{"formula": "one zirconium atom on an unsupported 1T-PtSe2 monolayer with two selenium vacancies, one on each side, at the closest possible distance", "case": "adsorption minimum, periodically repeated 46-atom sheet", "xc": "HSE06+rVV10 on r2SCAN+rVV10 geometries", "HOMO energy referenced to vacuum at the atom-bearing face [eV]": -5.56, "E_LUMO − E_vac (atom side) [eV]": -4.17}
{"formula": "one Sr atom on free-standing monolayer 1H-MoS2 with two neighbouring empty S columns", "case": "where it lands, in a periodic sheet of 77 atoms", "xc": "r2SCAN+rVV10", "HOMO energy referenced to vacuum at the atom-bearing face [eV]": -4.76, "E_LUMO − E_vac (atom side) [eV]": -4.15}
{"formula": "one Pb atom on free-standing single-layer h-BN with a tetravacancy (one N and its three neighbours) having 6 H-terminated rim atoms, one H each", "case": "adsorption minimum, periodically repeated 74-atom sheet", "xc": "r2SCAN+rVV10", "HOMO energy referenced to vacuum at the atom-bearing face [eV]": -4.01, "E_LUMO − E_vac (atom side) [eV]": -2.46}